According to DFT (r2SCAN), Mg₇Ag intermetallic in Fm-3m has a density of electronic states at εF of 0.46 per eV per atom. At the DFT (r2SCAN) level, YTaCo2 in P4/mmm shows a density of electronic states at εF of 0.47 per eV per atom.